{"formula": "rhombohedral CoPd", "sg": "#166", "case": "(10-10)-oriented surface, 3.9 Å thick layer", "xc": "MACE-MPA-0 (machine-learned potential)", "γ_surf [J/m^2]": 1.71}
{"formula": "B1 zinc oxide", "case": "(001)-oriented surface, 14.9 Å thick layer", "xc": "PW91", "remark": "doubtful: it includes the strain energy of another functional's geometry", "γ_surf [J/m^2]": 0.53}
{"formula": "KCl (potassium chloride)", "case": "(110)-oriented surface, 11.0 Å thick layer", "xc": "DFT-PBEsol", "γ_surf [J/m^2]": 0.28, "measured": "KCl (Fm-3m): surface energy 0.11 J/m² (298 K)"}
{"formula": "Fe2CoPt", "sg": "Cmcm", "case": "(001) surface, 8.1 Å film", "xc": "SevenNet-l3i5 (machine-learned potential)", "γ_surf [J/m^2]": 1.92}
{"formula": "chalcopyrite silver thiogallate", "case": "(110)-oriented surface, 4.0 Å thick layer", "xc": "DFT-PBEsol", "γ_surf [J/m^2]": 0.37}
{"formula": "β-ruthenium tetraphosphide", "sg": "#2", "case": "(001)-oriented surface, 11.6 Å thick layer", "xc": "DFT-PBE", "remark": "doubtful: it includes the strain energy of another functional's geometry", "γ_surf [J/m^2]": 1.41}
{"formula": "Hf2TiN3", "sg": "I4/mmm", "case": "(001) surface, 13.5 Å film", "xc": "DFT-PBE", "γ_surf [J/m^2]": 1.15}
{"formula": "orthorhombic ZrTiSi2", "sg": "#31", "case": "(100)-oriented surface, 7.4 Å thick layer", "xc": "DFT-PBE", "remark": "doubtful: it includes the strain energy of another functional's geometry", "γ_surf [J/m^2]": 1.91}
{"formula": "tetragonal TaNbSe8", "sg": "#89", "case": "(110)-oriented surface, 16.7 Å thick layer", "xc": "DFT-PBEsol", "γ_surf [J/m^2]": 0.18}
{"formula": "γ''-iron mononitride", "case": "(110)-oriented surface, 9.0 Å thick layer", "xc": "DFT-PBE", "γ_surf [J/m^2]": 1.42}
{"formula": "brookite titanium dioxide", "case": "(010)-oriented surface, 4.6 Å thick layer", "xc": "DFT-PBEsol", "remark": "doubtful: it includes the strain energy of another functional's geometry", "γ_surf [J/m^2]": 0.73, "measured": "TiO2 (brookite, Pbca): mean surface energy 1 J/m² (calorimetry)"}
{"formula": "Ga2AlAs2Sb", "sg": "P3m1", "case": "(11-20) surface, 6.3 Å film", "xc": "DFT-PBEsol", "remark": "doubtful: it includes the strain energy of another functional's geometry", "γ_surf [J/m^2]": 0.67}